| compound | case | method | remark | log10 of net reaction events per site per second at 150 °C, disregarding competing reactions | log10 of net reaction events per site per second at 250 °C, disregarding competing reactions | log10 of net reaction events per site per second at 350 °C, disregarding competing reactions |
|---|---|---|---|---|---|---|
| SiOCH model surface of methylated a-SiO2 (2.8 Si-CH3/nm², 1.4 OH/nm²) | reaction [C4H9O3P]H* + Ru(EtCp)2 → [C4H9O3P]Ru(EtCp)* + EtCpH (Ru(EtCp)2 = bis(ethylcyclopentadienyl)ruthenium) at a full inhibitor layer of butylphosphonic acid (bound by BuPO3H2 + OH* → PC4H10O3* + H2O; 0.7 per nm²), in-plane cell area 1.45 nm², pressure of the gas 10 Pa | transition-state theory on ωB97M-V//r²SCAN+rVV10 | not checked against measurements; one patch of a glass that a learned potential made; the slab may have a lower form; with estimated vibrations | -19.0 | -15.6 | -13.2 |
| amorphous Si3N4 with 4.3 NH2 and 4.3 NH per nm² | reaction [C2H3O2]* + Hf(MeCp)2Me2 → Me* + [C2H3O2]Hf(MeCp)2Me (Hf(MeCp)2Me2 = dimethylbis(methylcyclopentadienyl)hafnium) at a full inhibitor layer of acetic acid (bound by AcOH + NH2* → C2H3O2* + NH3; 4.3 per nm²), less one molecule per cell,, 1.16 nm² cell, gas at 10 Pa | transition-state theory on rev-vdW-DF2//r²SCAN+rVV10 | not checked against measurements; crowded by its periodic images; from a constrained structure, not a true saddle; its edge-sharing tetrahedra may be unusually reactive; one patch of a glass that a learned potential made; the slab has a lower form; with estimated vibrations | -13.9 | -11.7 | -10.2 |
| amorphous Al2O3 surface with an OH density of 7.2 nm⁻² | reaction O-[C4H12NSi]* + MoCp2H2 → O-MoH(C5H5)2* + [C4H12NSi]H (MoCp2H2 = bis(cyclopentadienyl)dihydridomolybdenum) at a full inhibitor layer of bis(dimethylamino)dimethylsilane (bound by SiMe2(NMe2)2 + H* → SiC4H12N* + C2H7N; 1.8 per nm²), in-plane cell area 1.11 nm², pressure of the gas 10 Pa | transition-state theory on HSE06-D3(BJ)//r²SCAN+rVV10 | not checked against measurements; from a constrained structure, not a true saddle; one patch of a glass that a learned potential made; the separated products may be too high; the slab has a lower form; the true top may be higher; with estimated vibrations | -28.9 | -23.5 | -19.8 |
| W(110) (clean surface) | reaction [C2H3O2]* + HfCp(OMe)3 → OMe* + [C2H3O2]Hf(C5H5)(OMe)2* (HfCp(OMe)3 = (cyclopentadienyl)trimethoxohafnium) at a full inhibitor layer of acetic acid (bound by AcOH → C2H3O2* + ½ H2; 7.4 per nm²), in-plane cell area 1.48 nm², pressure of the gas 10 Pa | transition-state theory on optB88-vdW//r²SCAN+rVV10 | not checked against measurements; from a constrained structure, not a true saddle; the final products' energy is unknown; with estimated vibrations | -61.5 | -51.2 | -44.1 |
| Ru(0001) (clean surface) | reaction RuO4 → RuO3* + O* at a full inhibitor layer of ethanethiol (bound by EtSH → C2H5S* + ½ H2; 6.3 per nm²), in-plane cell area 1.57 nm², pressure of the gas 10 Pa | transition-state theory on r²SCAN+rVV10 | not checked against measurements; each molecule is taken to wait as the bound ion; from a constrained structure, not a true saddle; the adsorbed precursor is ionized, so this holds only at about one per cell; the inhibitors move aside, over an unknown barrier; the rate leaves out the wait in a deeper state, so may be far too fast; the top may be a constrained point on the way into the layer; with estimated vibrations | -0.2 | 2.0 | 3.1 |